First-principles data

Task: estimate the r2SCAN meta-GGA result for Al3Ni2 in I4/mmm.
Answer: reflectance at 589 nm 58.58 %, refractive index at 589 nm 3.135, extinction coefficient at 589 nm 3.630, refractive index at 193 nm 1.154 and extinction coefficient at 193 nm 2.430

Task: estimate the r2SCAN meta-GGA result for MoTaN in P4/nmm (remark: doubtful: two programs disagree under PBEsol).
Answer: reflectance at 589 nm 48.85 %, extinction coefficient at 589 nm 2.639 and extinction coefficient at 193 nm 2.784

Task: estimate the r2SCAN meta-GGA result for Ag5Zr in P4/mmm.
Answer: reflectance at 589 nm 76.00 %, refractive index at 589 nm 1.263, extinction coefficient at 589 nm 3.990 and extinction coefficient at 193 nm 1.519

Task: estimate the DFT (PBEsol) result for GaCd2AgO4 in Aem2.
Answer: reflectance at 589 nm 14.02 %, refractive index at 589 nm 2.009, extinction coefficient at 589 nm 0.541, refractive index at 193 nm 1.913 and extinction coefficient at 193 nm 0.757

Q: What does r2SCAN-L give for Al3Ga3N5P in Pmm2 (-1% uniaxial strain along [010])?
A: The reflectance at 589 nm is 18.59 %, the refractive index at 589 nm is 2.513, the extinction coefficient at 589 nm is 0.076, the refractive index at 193 nm is 2.549 and the extinction coefficient at 193 nm is 1.916.

Q: What does r2SCAN meta-GGA give for ordered Ba0.25Sr0.75O2 in Pmm2?
A: The reflectance at 589 nm is 7.188 %, the refractive index at 589 nm is 1.733, the extinction coefficient at 589 nm is 0.000, the refractive index at 193 nm is 1.973, the extinction coefficient at 193 nm is 0.147 and the onset of strong absorption (10 per μm) is 6.473 eV.

Task: estimate the DFT (PBEsol) result for Al3TaTi2 in Cmmm (-3.6% uniaxial strain along [100], other dimensions held).
Answer: reflectance at 589 nm 51.73 %, refractive index at 589 nm 3.128, extinction coefficient at 589 nm 2.980, refractive index at 193 nm 2.048 and extinction coefficient at 193 nm 2.609

Q: What does r2SCAN meta-GGA give for In5CoY in P4/mmm (+2.4% uniaxial strain along [001])?
A: The reflectance at 589 nm is 65.10 %, the refractive index at 589 nm is 3.908, the extinction coefficient at 589 nm is 4.550, the refractive index at 193 nm is 0.797 and the extinction coefficient at 193 nm is 2.264.

Task: estimate the SOGGA result for Ta4FeP in P4/mcc (+2.4% biaxial strain in the (001) plane).
Answer: reflectance at 589 nm 57.50 %, refractive index at 589 nm 4.542, refractive index at 193 nm 1.789 and extinction coefficient at 193 nm 2.696

Q: What does HSE06+BSE give for ScInSe2O8 in P-3m1?
A: The reflectance at 589 nm is 11.81 % and the refractive index at 589 nm is 2.047.

Q: What does DFT (PBEsol) give for In4Al2NAs5 in P3m1 (at 3 GPa)?
A: The reflectance at 589 nm is 34.38 %, the refractive index at 589 nm is 3.775, the extinction coefficient at 589 nm is 0.456, the refractive index at 193 nm is 1.284 and the extinction coefficient at 193 nm is 2.396.

Task: estimate the DFT (PBEsol) result for InMn2Rh3 in P4/mmm.
Answer: reflectance at 589 nm 54.63 %, extinction coefficient at 589 nm 3.251, refractive index at 193 nm 1.391 and extinction coefficient at 193 nm 1.829

Task: estimate the r2SCAN meta-GGA result for Nb3C in Cmcm.
Answer: reflectance at 589 nm 56.34 %, refractive index at 589 nm 3.800, extinction coefficient at 589 nm 3.431, refractive index at 193 nm 1.793 and extinction coefficient at 193 nm 2.833

Q: What does DFT (PBEsol) give for PtMo3B4 in Pmmm (+1.5% uniaxial strain along [100])?
A: The reflectance at 589 nm is 58.57 %, the refractive index at 589 nm is 3.123 and the refractive index at 193 nm is 1.966.

Q: What does DFT (PBEsol) give for Pd5PbSb in P4/mmm?
A: The reflectance at 589 nm is 65.98 %, the extinction coefficient at 589 nm is 3.997, the refractive index at 193 nm is 1.276 and the extinction coefficient at 193 nm is 1.767.

Task: estimate the DFT-LDA result for Sc2Ge2O5 in P-3m1.
Answer: reflectance at 589 nm 24.95 %, refractive index at 589 nm 2.944, extinction coefficient at 589 nm 0.370, refractive index at 193 nm 1.984 and extinction coefficient at 193 nm 1.960

Q: What does SG4 give for Al4Nb2Zr in I4/mmm?
A: The reflectance at 589 nm is 52.31 %, the refractive index at 589 nm is 3.578, the extinction coefficient at 589 nm is 3.008, the refractive index at 193 nm is 1.747 and the extinction coefficient at 193 nm is 2.817.

Task: estimate the r2SCAN meta-GGA result for alpha-AuTi (+3% biaxial strain in the (110) plane, other dimensions held).
Answer: reflectance at 589 nm 57.91 %, refractive index at 589 nm 3.018, extinction coefficient at 589 nm 3.541, refractive index at 193 nm 1.421 and extinction coefficient at 193 nm 2.488

Task: estimate the DFT (PBEsol) result for Nb7Sn in I4/mmm.
Answer: reflectance at 589 nm 58.37 %, refractive index at 589 nm 2.792, extinction coefficient at 589 nm 3.528, refractive index at 193 nm 1.072 and extinction coefficient at 193 nm 2.571

Q: What does r2SCAN meta-GGA give for NiPdTi2Si4 in Pm?
A: The reflectance at 589 nm is 52.19 %, the refractive index at 589 nm is 3.552, the extinction coefficient at 589 nm is 2.999, the refractive index at 193 nm is 1.656 and the extinction coefficient at 193 nm is 2.640.

Q: What does rSCAN give for NiTa7 in I4/mmm?
A: The reflectance at 589 nm is 63.44 %, the refractive index at 589 nm is 2.745, the extinction coefficient at 589 nm is 4.001, the refractive index at 193 nm is 1.621 and the extinction coefficient at 193 nm is 3.003.

Task: estimate the DFT (PBEsol) result for NiCoVSi3 in R3m (+2.25% uniaxial strain along [1-100]) (remark: doubtful: differences from other cells or methods may come from unequal k-meshes, smearings or other settings).
Answer: reflectance at 589 nm 51.73 %, refractive index at 589 nm 4.571 and extinction coefficient at 589 nm 2.616

Task: estimate the DFT (PBEsol) result for FeMnLa2O6 in R-3.
Answer: reflectance at 589 nm 25.25 %, refractive index at 589 nm 1.771, extinction coefficient at 589 nm 1.341, refractive index at 193 nm 2.120 and extinction coefficient at 193 nm 1.145

Task: estimate the DFT (PBEsol) result for MoV2C2 in Cmc21.
Answer: reflectance at 589 nm 51.13 %, refractive index at 589 nm 3.259, extinction coefficient at 589 nm 2.921, refractive index at 193 nm 2.354 and extinction coefficient at 193 nm 2.614